crystal & symmetry & case & method & remark & result \\
\hline
bare W(110) & - & HfI4 adsorbed on a full inhibitor layer of butanal (bound by butanal → C4H7O* + ½ H2; 4.0 per nm²), less one molecule per cell,, 1.48 nm² cell & transition-state theory on optB88-vdW//r2SCAN+rVV10 & not checked against measurements; with estimated vibrations & Arrhenius desorption activation energy of the intact molecule at 250 °C 1.72 eV; decadic logarithm of the molecular desorption rate constant in s⁻¹ at 150 °C -1.7; decadic logarithm of the molecular desorption rate constant in s⁻¹ at 250 °C 2.2; decadic logarithm of the molecular desorption rate constant in s⁻¹ at 350 °C 4.9 \\
tetragonal Al3Nb (niobium trialuminide) & No. 139 & aluminum-on-niobium-site plus niobium monovacancy pair, D0_22 structure & PBEsol + transition-state theory with r2SCAN vibrations & the same calculation in r2SCAN missed its lab check on diffusion in compounds & lg D of the defect itself, ⊥ c, 300 °C, D in cm² s⁻¹ -39.8 \\
gaseous Ni(CNMe) & - & name: (methyl isocyanide)nickel & ωB97M-V without VV10//ωB97X-D3(BJ) & - & dipole moment 1.91 D \\
bare Si(100), with buckled dimers (p(2×2)) & - & C atom (in C2H6N; bonded to 3 H and N; 2.1 Å above the adsorbate-free surface's top heavy atom) of reacted Sn(NMe2)4 (split into C6H18N3Sn (on Si) and C2H6N (on Si)), coverage 0.85 per nm² & r2SCAN on r2SCAN+rVV10 geometries & other products may be lower & atoms-in-molecules (AIM) charge on C in the ground state 0.38 e; Bader charge of C with the core hole (hole charge included) -0.76 e; core-hole-induced increase in the adsorbate's Bader electron count (overestimates CT) 0.20 \\
OH-terminated 4H-SiC(0001) (one OH per surface Si atom) & - & band of the symmetric C-H stretch of CH3 bonded to Si (3 modes per cell) at the reacting site after the step O-H* + SiMe3(NMe2) → O-SiMe3* + HNMe2, computational cell 1.0 nm² in area & rev-vdW-DF2 & an idealized termination; the product may have lower forms & intensity-weighted band center in the harmonic approximation 2938 1/cm \\
(10-14) facet of MgCl2 & - & reaction Mg* + 2 Cl* + NH3(g) → Mg vacancy + MgCl(NH2)(g) + HCl(g) at a top Mg atom (originally bonded to 5 Cl), periodic surface cell, 1.56 nm² in area & ωB97M-V//r2SCAN+rVV10 & r2SCAN+rVV10 missed its lab check on which materials etch & energy change of the overall reaction per etched atom 4.86 eV \\
Ag adatom on free-standing 1H-MoSe2 monolayer with a MoSe_6 vacancy, one Mo removed with all six nearest Se & - & at its landing site & r2SCAN+rVV10 & this method missed its lab check & normal distance to the central plane of the 2D layer 0.00 Å \\
S in place of one Ir atom 4.6 Å below the stepped Ir(211) surface & - & - & r2SCAN+rVV10 on rescaled rev-vdW-DF2 geometries & the same calculation in rev-vdW-DF2 missed its lab check on pure metals & S-for-Ir substitutional energy with μ(S) = E(H2S, gas) − E(H2, gas) and μ(Ir) = E(solid Ir) per atom 2.71 eV \\
dissociative ionization of gaseous MnBr(CO)2 by electron impact to give MnBr(CO) + CO⁺ + 2 e⁻ & - & - & B2GP-PLYP-D3(BJ)//ωB97X-D3(BJ) & not checked against measurements; spin-contaminated & thermodynamic energy threshold E_thr at 0 K 14.74 eV \\
N_O defect in a-In-Ga-O (In/Ga = 2/1) & - & site: O, original coordination: 2 Ga (1.87, 1.92 Å) + 1 In (2.24 Å), Fermi level: CBM, reference states: ½N2 and ½O2 & HSE & a learned potential made the glass; not checked against measurements, and a related check on crystals missed; a single hole may be bound too weakly; one site in one model; may include the glass's own relaxation & formation energy of the defect in the 0 charge state 4.89 eV \\
the gas-phase reaction AlMe2(iPr) → AlHMe2 + propene & - & - & transition-state theory on r2SCAN-D4//PBE0-D3(BJ) & not checked against measurements & log10 k∞ (s⁻¹) at 200 °C 0.2; log10 k∞ (s⁻¹) at 300 °C 2.4; log10 k∞ (s⁻¹) at 400 °C 3.9 \\
gas-phase dissociative electron attachment e⁻ + SiF4(PMe3) → SiF3(PMe3)⁻ (as loosely held pieces) + F & - & - & B2GP-PLYP-D3(BJ)//ωB97X-D3(BJ) & not checked against measurements & thermodynamic energy threshold E_thr at 0 K 4.47 eV \\
α-cristobalite SiO2(101) surface with 4.9 single silanol groups/nm² & - & reaction O-SiH2I* + H → O-SiH2* + HI (ligand's removal by a hydrogen atom; following O-H* + SiH2I2 → O-SiH2I* + HI; the grafted Si is bonded to one O of the surface), simulation box cross-sectional area: 1.63 nm2 & HSE06-D3(BJ)//r2SCAN+rVV10 with a ωB97M-V cluster correction & not checked against measurements; no other adsorption site was searched & E_ads before reaction (negative = bound) 0.12 eV \\
BBB/Rh(211) & - & - & optB88-vdW//rev-vdW-DF2 & the same calculation in rev-vdW-DF2 missed its lab check; the surface itself rearranges; some starts fell apart, so it may be short-lived & energy of formation from BH3(g) and H2(g) -4.40 eV \\
c-boron nitride & - & C_B defect, charge-neutral paramagnetic centers with 1 unpaired electron, N_def = 1×10^20 cm^-3 & PBEsol (partly with r2SCAN force constants) + T-matrix and Boltzmann transport & the same calculation in r2SCAN missed its lab check; leaves out scattering by the defect's spin or reorientation & lattice thermal conductivity reduction at 300 K 28 %; defect contribution to the thermal resistivity at 300 K 0.45 m K/kW \\
sapphire (alumina) & - & C_O defect, charge +3, C1 symmetry, local vibrational mode: the 2nd highest of 2, an asymmetric O-C-O stretch & r²SCAN & may lie within the host's longitudinal optical band & kinetic energy distribution (KED) fraction for the C atom in the defect 0.48; fraction of the mode's kinetic energy on one O atom 1.45 Å from the defect C atom 0.20; fraction of the mode's kinetic energy on one O atom 1.42 Å from the defect C atom 0.06; fraction of the mode's kinetic energy on one Al atom 2.16 Å from the defect C atom 0.02; angle of the mode eigenvector to the crystallographic c axis at the defect's carbon atom 68 ° \\
zinc blende GaN with Lu on 4.17% of the cation sites & - & stress-free, one quasi-random Ga46Lu2N48 cell & LDA & not checked against measurements & total energy relative to the wurtzite structure 15.4 meV per formula unit \\
reaction Hf(Cp)* → Hf* + (Cp)* on Hf/N-terminated HfN(100) & - & - & optB88-vdW//rev-vdW-DF2 & this method puts whole depositions too far uphill; the program warned about an electronic state & Δ_rE for separately adsorbed species 0.98 eV \\
monoclinic InGaZnO4 (IGZO) & No. 10 & V_Zn-Sn_Ga complex, Ga and Zn ordered in rows, charge 0, spin 1/2, about C1 symmetry, nucleus: Sn with 5 O at 1.95 to 2.05 Å, part of the defect, 4.84 Å from the atom with the most spin & PBEsol on HSE06 geometries & this charge is never the stable one; the isotropic part lacks core polarization & a_iso(¹¹⁹Sn) 10.0 MHz; axial component b of the tin-119 hyperfine tensor (A∥ = A_iso + 2b) -0.37 MHz \\
one magnesium atom incorporated on the silicon sublattice in the outermost plane of the silicon-terminated (111) face of NiSi2 & - & - & r2SCAN+rVV10 on rescaled rev-vdW-DF2 geometries & the same calculation in rev-vdW-DF2 missed its lab check on pure metals & substitution energy E_sub (Mg on the Si site, elemental solid reference states) -0.47 eV; segregation energy ΔE_seg referenced to a like site 4.6 Å beneath the surface (negative values favour this site) -0.15 eV \\
MoOCl2_ads → MoCl2_ads + O_ads on silicon-terminated Mo5Si3(110) & - & - & RPBE//rev-vdW-DF2 & - & forward activation barrier from the adsorbed reactant 0.83 eV \\
bare Ru(0001) slab & - & reaction HfI4 → HfI3* + I* at a full inhibitor layer of butanethiol (bound by BuSH → C4H9S* + ½ H2; 5.7 per nm²), less one molecule per cell,, 1.57 nm² surface unit cell, gas-phase pressure of 10 Pa & transition-state theory on rev-vdW-DF2//r2SCAN+rVV10 & not checked against measurements; from a constrained structure, not a true saddle; the top may be a constrained point on the way into the layer; with estimated vibrations & log10 of the surface reaction rate constant relative to the adsorbed state, k in s⁻¹, T = 250 °C -16.8 \\
gas-phase electron-impact dissociative ionization e + SiHBr → SiBr⁺ + H + 2e & - & - & r2SCAN-D4//ωB97X-D3(BJ) & not checked against measurements & thermodynamic energy threshold E_thr at 0 K 10.36 eV \\
gas-phase reaction InMe2(NHtBu) → InMe2(NH2) + Me2C=CH2 & - & - & r2SCAN-D4//PBE0-D3(BJ) & not checked against measurements & single-step barrier height in enthalpy at 298 K 258.2 kJ mol⁻¹ \\
free pair of neutral sodium and technetium atoms & - & lowest state found, a positive value means Tc is the positive end of the dipole & scalar-relativistic r2SCAN & - & electric dipole moment at an internuclear distance of 1.8 Å -2.52 D; electric dipole moment at an internuclear distance of 2 Å -2.43 D; electric dipole moment at an internuclear distance of 2.2 Å -2.59 D; electric dipole moment at an internuclear distance of 2.4 Å -2.86 D \\
bimolecular gas-phase insertion step GeH2 + GeH4 → GeH3GeH3 & - & - & PBE0-D3(BJ)//ωB97X-D3(BJ) & the same calculation in ωB97M-V missed its lab check on activation energies; part of the path wasn't followed, so the barrier may be higher & ΔH‡(298 K) from separated reactants on the singlet surface -50.2 kJ mol⁻¹ \\
amorphous TiO2 with 4.1 OH/nm² & - & reaction O-[C4H12NSi]* + MoCl5 → O-MoCl4* + [C4H12NSi]Cl* at a full inhibitor layer of bis(dimethylamino)dimethylsilane (bound by SiMe2(NMe2)2 + H* → SiC4H12N* + C2H7N; 2.0 per nm²), less one molecule per cell,, 1.46 nm² of surface per supercell & r2SCAN+rVV10 & not checked against measurements; an unconfirmed saddle; one patch of a glass that a learned potential made & saddle-point energy relative to the isolated reactants 0.13 eV; energy barrier with respect to the adsorbed state 1.67 eV \\
gaseous POF2 & - & name: difluorooxophosphorus & ωB97X-D3(BJ) & - & harmonic vibrational frequency of mode 1 of 6 (ascending order) 357 1/cm; harmonic vibrational frequency of mode 2 of 6 (ascending order) 361 1/cm; harmonic vibrational frequency of mode 3 of 6 (ascending order) 464 1/cm; harmonic vibrational frequency of mode 4 of 6 (ascending order) 858 1/cm; harmonic vibrational frequency of mode 5 of 6 (ascending order) 903 1/cm; harmonic vibrational frequency of mode 6 of 6 (ascending order) 1300 1/cm \\
single Mo adatom on Mo(110) with F preadsorbed at 10.7 × 10¹⁴ atoms/cm² & - & slab area 1.12 × 10⁻¹⁴ cm² per cell & rev-vdW-DF2 & the layer rearranges into a higher form than its reference, and a lower one may exist; the layer has a lower arrangement that the search missed & nearest-neighbor distance from adsorbate Mo to surface Mo 2.38 Å \\
Si0.5Ge0.5(100)-(2×1), with one H on each dimer atom versus amorphous Al2O3 with 7.2 OH per nm² & - & initial uptake of SiH2Cl2 with no inhibitor, precursor pressure at the surface 10 Pa & transition-state theory on r2SCAN+rVV10 (no better than guessing on published processes) & this method missed its lab check on sticking probabilities; first steps on ideal surfaces, not a film's selectivity; one patch of a glass that a learned potential made; the limits are for a further step that takes 1 s or no time; the slab has a lower form; this approach missed its lab check on selectivity; uptake on Al2O3 may be too high & common logarithm of the uptake rate on H-terminated SiGe normalized to that on Al2O3 (lower limit, 400 °C) -14.2; common logarithm of the uptake rate on H-terminated SiGe normalized to that on Al2O3 (lower limit, 500 °C) -12.7; common logarithm of the uptake rate on H-terminated SiGe normalized to that on Al2O3 (lower limit, 600 °C) -11.3; log10 relative uptake rate on H-terminated SiGe vs. Al2O3 at 400 °C (upper limit) -12.1; log10 relative uptake rate on H-terminated SiGe vs. Al2O3 at 500 °C (upper limit) -10.8; log10 relative uptake rate on H-terminated SiGe vs. Al2O3 at 600 °C (upper limit) -9.7 \\
freestanding (100)-oriented nonpolar Pbcn ZrO2 thin film with a thickness of 5 cation layers & - & indexing cell: 5.0 × 5.6 × 5.2 Å, adsorbates: none & one-shot HSE06 on r2SCAN+rVV10 orbitals and geometries & not checked against measurements; the Pbcn crystal isn't quite a minimum; it may have no barrier to the lower form; only metastable & surface energy γ (mean of both faces) 1.94 J/m²; energy with respect to the bulk monoclinic (P21/c) phase 814.2 meV per cation \\
beta-Si3N4 & P63/m & O on N's site next to interstitial O, charge -1, Cs symmetry & PBEsol at r2SCAN's lattice & the structure may be metastable in r2SCAN & avg. O–Si separation (2 Si neighbours, O of the defect more distant from its closest Si) 1.650 Å; shortest O–Si bond length at the defect 1.614 Å \\